Simulation summary

Task: estimate the HSE result for O vacancy with 2 added H atoms near the amorphous Al2O3/amorphous InGaZnO4 interface (a-InGaZnO4 side of interface 1, d = 2.4 Å) (remark: one site in one model; the passivant doesn't stay bonded at the defect).
Answer: net spin moment, q = +4 0.00 μ_B

Q: What does HSE give for an O vacancy near the interface of SiO2 on Si0.75Ge0.25(001) strained to Si (2.1 Å into the amorphous SiO2 from interface 2, at a site bonded to 2 Si) (remark: one site in one model)?
A: The net spin moment, q = +1 is 1 μ_B, the shortest Si···Si separation across the vacancy, charge state +1 is 5.16 Å and the largest Hirshfeld-projected spin on any one atom, an Si atom, charge state +1 is 0.69 μ_B.

Task: estimate the HSE result for an O vacancy near the interface of a SiO2 layer on top of Si3N4 (1.5 Å deep in the a-SiO2 layer measured from interface 1, bonded to 2 Si) (remark: one site in one model; the carrier is trapped on other atoms nearby).
Answer: net spin moment, q = +1 1 μ_B, shortest Si···Si separation across the vacancy, charge state +1 4.60 Å and largest Hirshfeld-projected spin on any one atom, an N atom, charge state +1 0.52 μ_B

Task: estimate the HSE result for DB_N (back bonds to two Si) near the Si(110)/SiO2 interface (nitrided SiO2) (0.2 Å on the silicon side of interface no. 2) (remark: one site in one model; the defect moves or rebonds away from this site).
Answer: net spin moment, q = 0 1 μ_B, distance from the N atom to its nearest bonded neighbor, Si, in the 0 charge state 1.722 Å, IAO atomic charge of N for the defect in charge state 0 -1.07 e and largest Hirshfeld-projected spin on any one atom, an Si atom, charge state 0 0.50 μ_B

Q: What does HSE give for Ge dangling bond with two Ge and one O back bonds near the Ge(001)/Al2O3 interface (0.2 Å from the bottom Al2O3/Ge(001) interface (interface 2), on the Ge side) (remark: one site in one model)?
A: The net spin moment, q = +1 is 0.00 μ_B, the distance from the Ge atom to its nearest bonded neighbor, O, in the +1 charge state is 1.805 Å and the IAO atomic charge of Ge for the defect in charge state +1 is 0.91 e.

Q: What does HSE give for interstitial H near the interface of Si3N4 on the polar faces of Al0.25Ga0.75N (Al0.25Ga0.75N side of interface 2, 5.8 Å in, N face (000-1) against Si3N4, bonds to 1 N when q = +1, to 3 Al when q = -1) (remark: one site in one model; the H stays a proton, with its electrons on the stack's own atoms)?
A: The net spin moment, q = 0 is 1 μ_B, the distance from the H atom to its nearest bonded neighbor, N, in the 0 charge state is 1.049 Å, the IAO atomic charge of H for the defect in charge state 0 is 0.21 e and the largest Hirshfeld-projected spin on any one atom, an Ga atom, charge state 0 is 0.32 μ_B.

Q: What does HSE give for nitrogen substituting for sulfur in a free-standing black-phosphorus-like puckered GeS monolayer (remark: such sites, shapes and spins missed their lab check)?
A: The net magnetic moment from spin at q = +1 is 0.0 μ_B, the shortest N–Ge interatomic distance at charge +1 is 1.74 Å, the Bader charge on N (q = +1) is -1.50 e, the net magnetic moment from spin at q = 0 is 1 μ_B, the shortest N–Ge interatomic distance at charge 0 is 1.83 Å and the Bader charge on N (q = 0) is -1.53 e.

Task: estimate the HSE result for a Si dangling bond (backed by two Si and one O) with P in place of the Si near the interface of Al2O3 on Si(001) (0.6 Å from the bottom Al2O3/Si(001) interface (interface 2), on the Si side) (remark: one site in one model).
Answer: net spin moment, q = -1 1 μ_B, distance from the P atom to its nearest bonded neighbor, Si, in the -1 charge state 2.252 Å, IAO atomic charge of P for the defect in charge state -1 -0.14 e and largest Hirshfeld-projected spin on any one atom, an P atom, charge state -1 0.63 μ_B